Simulation summary

crystal  space group  case  method  remark  lowest eigenvalue of the elastic dipole tensor in charge state +2, with the Fermi level at the VBM (positive for lattice expansion) [eV]  middle eigenvalue of the elastic dipole tensor, charge state +2, E_F at the valence band maximum (positive for lattice expansion) [eV]  largest eigenvalue of the defect force-dipole tensor at charge +2, with the Fermi level at the valence band edge (positive when the defect expands the lattice) [eV]
rutile GeO2  P42/mnm  interstitial Zn, in the lowest form on its migration path  r²SCAN  not checked against measurements  10.4  24.0  32.6